1. amorphous oxide with a metal composition of In:Ga:Zn = 1:4:1, O atom (bonded to 3 Ga; 3.43 Å from the defect) at interstitial H (charge -1; as H on metal; nearest metals Zn at 1.6 Å, Ga at 1.8 Å, Ga at 2.7 Å, Ga at 3.4 Å and Ga at 3.4 Å): r2SCAN meta-GGA (remark: not checked against measurements; a learned potential made the glass; usually not the lowest form at this charge; without the cell's charged background, about 0.2 eV higher per unit of positive charge; with the core hole its sign may differ) initial-state O 1s core-level binding energy shift relative to the O average in the defect-free film 0.78 eV, O 1s binding energy shift without final-state effects, relative to the same atom in the absence of the defect -0.16 eV
2. hydroxylated ZrO₂(-111) in the monoclinic phase, with 4.5 bridging OH/nm², reaction O-H* + Ru(tmm)(CO)3 → O-Ru(CO)3(tmm·H)* (Ru(tmm)(CO)3 = tricarbonyl(trimethylenemethane)ruthenium) at a full inhibitor layer of butanethiol (bound by BuSH + OH* → C4H9S* + H2O; 3.0 per nm²), 1.33 nm² periodic slab model: rev-vdW-DF2//r2SCAN+rVV10 (remark: not checked against measurements) ΔE‡ relative to the separated reactants 0.70 eV, ETS − EIS, with the adsorbed state as initial state (IS) 1.33 eV, ΔETS, inhibited minus uninhibited surface, each at its best site 0.31 eV
3. dissociative electron capture by gaseous TaCl₂ to give TaCl + Cl⁻: B2GP-PLYP-D3(BJ)//ωB97X-D3(BJ) (remark: not checked against measurements; includes a large, rough spin-orbit shift; a ground state's spin is unsure; spin-contaminated) thermodynamic energy threshold E_thr at 0 K 1.64 eV
4. polar orthorhombic (Pca21) ZrO2 with Ge on 3.12% of the cation sites, stress-free, one quasi-random Zr31GeO64 cell, uniform polarization reversal with the polar and spacer layers swapping roles: DFT-LDA (remark: the same calculation in r2SCAN+rVV10 missed its lab check; real films switch at far lower fields) forward-switching intrinsic Ec, from the steepest gradient of the energy–polarization path 8.9 MV/cm, intrinsic switching field from the maximum slope of the energy path, backward 9.0 MV/cm